First-principles data

According to r²SCAN, a substitutional Cr impurity at the Mo site (Cr$_\text{Mo}$) (next to 12 Al) in Al$_{8}$Mo$_{2}$Ti (Cm, monoclinic) (1 of 10 replaced) has a lattice parameter along the a axis of 9.224 Å, a cell length b of 3.706 Å, a cell parameter along the c axis of 9.926 Å, a mean distance between the dopant and its 12 nearest neighbours of 2.754 Å and a volumetric strain based on volume per atom of -0.454 %.
At the HSE level, a (100)-oriented surface of K$_{2}$S$_{3}$ (Cmc2$_{1}$, orthorhombic) (10.8 Å thick film) shows a surface energy γ of 0.2 J m-2.
According to r²SCAN, a (100)-oriented surface of Eu$_{2}$CN$_{2}$Cl$_{2}$ (C2/m, monoclinic) (9.4 Å thick film) has an EA of 1.3 eV.
At the optB88-vdW level, a neutral vacancy on the Pt sublattice (V$_\text{Pt}$) (site 1 of 3) in Ga$_{3}$AgPt$_{4}$Ca$_{2}$ (P$\bar{4}$m2, tetragonal) (30-atom simulation cell) shows an electronic DOS in a window of about ±0.4 eV centered on the Fermi energy of 0.395 states/eV per atom.
At the GGA-PBEsol level, Mg substituting for Ag (next to 9 Ag and 3 Cu) in Ag3Cu7 (R-3m) (16.7% Mg) shows an electronic DOS in a window of about ±0.4 eV centered on the Fermi energy of 0.295 states/eV per atom.
According to GGA-PBEsol, Y$_{4}$SiGeS$_{2}$ (I$\bar{4}$m2, tetragonal) has a bulk elastic modulus of 82 GPa.
According to r²SCAN, the (001) surface of EuIrSn2 (Cmcm) (15.0 Å film) has a surface energy γ of 1.0 J m-2.
According to Stillinger-Weber (force field), Zn$_{2}$Hg$_{2}$S$_{3}$Se (Cm, monoclinic) has a bulk elastic modulus of 72 GPa.
According to SevenNet-0 (machine-learned potential), a (11$\bar{2}$0)-oriented surface of ZnCaSi (P6$_{3}$/mmc, hexagonal) (6.3 Å thick film) has a surface energy γ of 1.0 J m-2.
At the PET-OMat-S (machine-learned potential) level, LaTiIr2Ga (I-4m2) shows an E$_{f}$ of -0.8 eV atom⁻¹.
At the LDA level, Sr4Si3GeF4 (Pm) (remark: doubtful: it includes the strain energy of another functional's geometry) shows a mixing energy relative to SrGeF and SrSiF in the R$\bar{3}$m structure of 1.658 meV atom⁻¹.
According to PET-OMat-S (machine-learned potential), V$_{3}$C$_{2}$ (R$\bar{3}$c, rhombohedral) (remark: without LO-TO splitting) has a top zone-centre optical mode of 703 cm⁻¹.